First-principles data

Task: estimate the DFT-PBE result for 4H-Ag(10-10) surface (P6₃/mmc, hexagonal) (5.1 Å thick layer).
Answer: work function 4.50 eV
Measurements on Ag (fcc, Fm-3m) find a work function of 4.3 eV.

Q: What does DFT-PBEsol give for L12 MnNi₃(1 1 1) surface (Pm-3m, cubic) (4.1 Å thick layer)?
A: The work function is 4.59 eV.

Q: What does DFT-PBE give for orthorhombic TiFeB₂(1 1 0) surface (Pmn2₁, orthorhombic) (8.0 Å thick layer) (remark: not the ground state)?
A: The work function is 4.38 eV.

Task: estimate the DFT-PBE result for B1 CdS(1 1 0) surface (5.7 Å thick layer).
Answer: work function 4.90 eV
Experimentally, CdS (P63mc) has a work function of 5.01 eV.

Task: estimate the r2SCAN+rVV10 result for tetragonal WCoCuAl(1 1 0) surface (P4mm, tetragonal) (3.9 Å thick layer).
Answer: work function 4.48 eV

Task: estimate the DFT-PBEsol result for a (001) surface slab of Sr₂AuC (~10 Å thick).
Answer: work function 2.94 eV

Q: What does DFT (r2SCAN) give for the (001) surface of TaMoO4 (P21/c) (7.4 Å film)?
A: The work function is 5.03 eV.

Task: estimate the DFT-PBE result for orthorhombic FeTeSe(1 0 0) surface (Pmn2₁, orthorhombic) (5.6 Å thick layer) (remark: doubtful).
Answer: work function 4.75 eV

Task: estimate the DFT-PBEsol result for the (010) surface of TaNbC2 (C2/m) (6.3 Å film).
Answer: work function 4.18 eV

Q: What does DFT-PBEsol give for orthorhombic NiSi(0 0 1) surface (Pmmn, orthorhombic) (4.7 Å thick layer)?
A: The work function is 4.56 eV.
Experimentally, NiSi (Pnma) has a work function of 4.84 eV (approximate value).

Q: What does DFT-PBE give for a (110) film of CoGa (about 12 Å thick, with Ti for the outermost Ga)?
A: The work function is 4.63 eV.

Task: estimate the DFT-PBE result for trigonal TaNbC(11-20) surface (P3m1, trigonal) (6.2 Å thick layer).
Answer: work function 3.56 eV